{"compound": "titanium oxide (TiO₂)", "space_group": "P6₂22", "system": "+2% biaxial strain in the (10-10) plane", "method": "DFT-PBE", "εs": 8.9, "experiment": "unstrained TiO2 (phase not stated): static permittivity 100 (same at 1 MHz)"}
{"compound": "ordered Hg₀.₅Mg₀.₅Se", "space_group": "P6₃mc", "method": "DFT-r2SCAN", "atomic volume [Å³ per atom]": 27.9}
{"compound": "lead tin tantalum oxide (Pb₂SnTaO₆)", "space_group": "P4/mmm", "method": "DFT-PBE", "remark": "doubtful: it includes the strain energy of another functional's geometry", "E_f [eV atom⁻¹]": -1.67}
{"compound": "intermetallic Ru₂Rh", "space_group": "Cmcm", "system": "-2% biaxial strain in the (100) plane", "method": "DFT-r2SCAN", "theoretical band-gap energy [eV]": 0.00}
{"compound": "strontium rhodium oxide (Sr₂RhO₄)", "space_group": "I4/mmm", "system": "at 6 GPa", "method": "r2SCAN+rVV10", "DOS within ~0.2 eV of EF [states/eV per atom]": 0.292, "degree of spin polarisation around EF [%]": -85.81, "largest local spin magnetic moment μ_spin [μ_B]": 0.713}
{"compound": "scandium indium gallium nitride (Sc₄InGaN₆)", "space_group": "C2/m", "method": "DFT-PBE", "atomic volume [Å³ per atom]": 11.5}
{"compound": "ordered Al₁.₇₅In₀.₂₅NP", "space_group": "Cm", "system": "+2% biaxial strain in the (010) plane", "method": "DFT-PBE", "longest center-to-vertex distance in the P coordination polyhedron [Å]": 2.451, "strain perpendicular to the (010) plane [%]": -1.145}
{"compound": "ordered Sc₀.₄In₀.₂Al₀.₄N", "space_group": "R-3m", "system": "+2% uniaxial strain along [0001]", "method": "DFT-r2SCAN", "atomic volume [Å³ per atom]": 10.6}